DFT results

Formula & Space group & Case & Method & Remark & Result \\
\hline
tetragonal barium tin titanium oxide Ba$_{3}$SnTi$_{2}$O$_{9}$ & No. 123 & +1% biaxial strain in the (100) plane & CHGNet 0.3.0 (machine-learned potential) & - & energy difference ΔE with respect to the unstrained lattice 2.262 meV atom⁻¹; mean in-plane normal stress in the tension-positive convention 2.516 GPa \\
tetragonal yttrium gold antimonide YAuSb$_{2}$ & No. 129 & - & MACE-MPA-0 (machine-learned potential) & - & volume per atom 24.3 Å^3/atom \\
trigonal cadmium zinc selenide Cd$_{2}$ZnSe$_{3}$ & No. 156 & -1.5% biaxial strain in the (11-20) plane & DFT-PBEsol & - & hole effective mass (harmonic mean over directions) 0.194 m0; energy difference ΔE with respect to the unstrained lattice 3.137 meV atom⁻¹; mean in-plane normal stress in the tension-positive convention -1.163 GPa \\
NaAuTe & P63/mmc & - & TPSS & doubtful: it includes the strain energy of another functional's geometry & heat of formation -0.47 eV per atom \\